Calculated properties

## HNaTe [#129]
rev-vdW-DF2 results
frequency of the lowest Γ-point optical mode (negative values denote imaginary frequencies): 22.67 1/cm
E<sub>onset</sub> (α = 10 μm⁻¹): 3.495 eV
reflectance (589 nm): 17.04 %
real part of the complex refractive index at 589 nm: 2.399
extinction coefficient at 589 nm: 0.116
real part of the complex refractive index at 193 nm: 1.158

## hcp Mg [#194]
LDA results
frequency of the lowest Γ-point optical mode (negative values denote imaginary frequencies): 128.6 1/cm

## AlGaRh<sub>2</sub>Ta<sub>2</sub> [#187]
MACE-MPA-0 (machine-learned potential) results
frequency of the lowest Γ-point optical mode (negative values denote imaginary frequencies): -46.84 1/cm

## Bi<sub>4</sub>S<sub>3</sub>Te<sub>3</sub> [#8]
PET-OMAD-S+D3(BJ) (machine-learned potential) results
frequency of the lowest Γ-point optical mode (negative values denote imaginary frequencies): 32.60 1/cm

## Al<sub>4</sub>Hf<sub>2</sub>Zr [#139]
SevenNet-0 (machine-learned potential) results
frequency of the lowest Γ-point optical mode (negative values denote imaginary frequencies): 31.97 1/cm

## ScIr2Ga4 [R-3m]
PBEsol results
frequency of the lowest Γ-point optical mode (negative values denote imaginary frequencies): 70.76 1/cm

## P2O2Te [I4/mmm]
r2SCAN results
frequency of the lowest Γ-point optical mode (negative values denote imaginary frequencies): -440.0 1/cm

## LuNaTe<sub>2</sub> [#194]
BEEF-vdW results
frequency of the lowest Γ-point optical mode (negative values denote imaginary frequencies): 29.10 1/cm

## HfTa [#221], (001) biaxial strain, ε = -2.25%
HSE06 results
frequency of the lowest Γ-point optical mode (negative values denote imaginary frequencies): 127.7 1/cm

## In<sub>2</sub>Pd [#140]
HSE12s results
frequency of the lowest Γ-point optical mode (negative values denote imaginary frequencies): 77.43 1/cm

## Al<sub>4</sub>As<sub>4</sub>GaP [#160]
MACE-MPA-0 (machine-learned potential) results
frequency of the lowest Γ-point optical mode (negative values denote imaginary frequencies): 49.78 1/cm

## Bi<sub>2</sub>SbZr<sub>3</sub> [#63]
PBEsol results
frequency of the lowest Γ-point optical mode (negative values denote imaginary frequencies): 40.66 1/cm

## HfSe<sub>4</sub>W [#10]
rVV10 results
frequency of the lowest Γ-point optical mode (negative values denote imaginary frequencies): 52.86 1/cm

## WRh2Al [P4/mmm]
PET-OMat-S (machine-learned potential) results
frequency of the lowest Γ-point optical mode (negative values denote imaginary frequencies): 138.8 1/cm

## Re3HfS4Te4 [R3m]
MACE-MPA-0 (machine-learned potential) results
frequency of the lowest Γ-point optical mode (negative values denote imaginary frequencies): 66.95 1/cm

## Nb<sub>4</sub>Ni<sub>3</sub> [#191]
PBEsol results
frequency of the lowest Γ-point optical mode (negative values denote imaginary frequencies): 118.2 1/cm

## Co<sub>2</sub>Fe<sub>9</sub>Pd [#123]
r2SCAN results
frequency of the lowest Γ-point optical mode (negative values denote imaginary frequencies): 130.9 1/cm

## Bi<sub>2</sub>La<sub>2</sub>Pt [#194]
SevenNet-l3i5 (machine-learned potential) results
frequency of the lowest Γ-point optical mode (negative values denote imaginary frequencies): -46.45 1/cm

## FeGa<sub>3</sub>Ir<sub>2</sub> [#123]
PET-OMat-S (machine-learned potential) results
frequency of the lowest Γ-point optical mode (negative values denote imaginary frequencies): 65.53 1/cm

## C<sub>2</sub>CuK [#123]
PBEsol results
frequency of the lowest Γ-point optical mode (negative values denote imaginary frequencies): 63.08 1/cm
E<sub>onset</sub> (α = 10 μm⁻¹): 2.057 eV
reflectance (589 nm): 25.55 %
real part of the complex refractive index at 589 nm: 2.882
extinction coefficient at 589 nm: 0.645
real part of the complex refractive index at 193 nm: 1.628

## AgAuMg<sub>2</sub>Se<sub>4</sub> [#65]
MACE-MPA-0 (machine-learned potential) results
frequency of the lowest Γ-point optical mode (negative values denote imaginary frequencies): 24.91 1/cm

## Ca<sub>2</sub>O<sub>3</sub>Zn [#71]
r²SCAN+D3(BJ) results
frequency of the lowest Γ-point optical mode (negative values denote imaginary frequencies): -117.3 1/cm
relative permittivity ε<sub>r</sub> (electronic contribution, averaged over directions): 3.958
polarization-averaged long-wavelength refractive index: 1.990

## CoGa<sub>2</sub>Ta [#63]
HSE06 results
frequency of the lowest Γ-point optical mode (negative values denote imaginary frequencies): 98.56 1/cm

## GeRuSi [#62]
PET-OMat-S (machine-learned potential) results
frequency of the lowest Γ-point optical mode (negative values denote imaginary frequencies): 101.8 1/cm

## Al<sub>4</sub>BaO<sub>7</sub> [#15]
MACE-MPA-0 (machine-learned potential) results
frequency of the lowest Γ-point optical mode (negative values denote imaginary frequencies): 66.65 1/cm

## AgCu<sub>7</sub> [#225]
HSE06 results
frequency of the lowest Γ-point optical mode (negative values denote imaginary frequencies): 86.02 1/cm

## Al<sub>6</sub>NbRu<sub>2</sub> [#69]
PET-OMat-S (machine-learned potential) results
frequency of the lowest Γ-point optical mode (negative values denote imaginary frequencies): 25.15 1/cm

## Cd<sub>3</sub>Mg<sub>2</sub>S<sub>4</sub>Se [#119]
PBEsol results
frequency of the lowest Γ-point optical mode (negative values denote imaginary frequencies): 41.51 1/cm
relative permittivity ε<sub>r</sub> (electronic contribution, averaged over directions): 5.450
polarization-averaged long-wavelength refractive index: 2.334

## GdY3Lu4O12 [Pm]
SevenNet-0 (machine-learned potential) results
frequency of the lowest Γ-point optical mode (negative values denote imaginary frequencies): -76.29 1/cm

## Nb<sub>6</sub>SiW [#200]
HSE06 results
frequency of the lowest Γ-point optical mode (negative values denote imaginary frequencies): 123.6 1/cm

## MnV<sub>2</sub> [#139]
MACE-MPA-0 (machine-learned potential) results
frequency of the lowest Γ-point optical mode (negative values denote imaginary frequencies): 213.6 1/cm

## MnZrF6 [R-3]
PBEsol results
frequency of the lowest Γ-point optical mode (negative values denote imaginary frequencies): 18.78 1/cm